Simulation summary

r2SCAN+SOC gives a neutral rhodium vacancy defect (Vac_Rh) in Rh4LaGe2 in P42/mnm (28-atom simulation cell, with respect to the elemental phases) (remark: doubtful: it includes the strain energy of another functional's geometry) a defect formation energy of 1.88 eV.